Simulation summary

SrSnB12 [#225] by hybrid DFT (HSE06) → calculated energy band gap 0.91 eV